With HSE06 ΔSCF on r2SCAN+rVV10 geometries, we obtain for an F atom (bonded to Al of the surface; accepting an H bond from O) of reacted F2 (split into 2 × F (on Al)) on amorphous Al2O3 with 7.2 OH per nm² (coverage 0.90 per nm²) (remark: its lab check passed, but had no case like this; one small patch, and a learned potential made the glass; the surface is metastable, as it has a lower form; other products may be lower) a F 1s core-electron binding energy (CEBE) from the adsorbate-free substrate's vacuum level on a scale anchored to one measured line of 691.17 eV.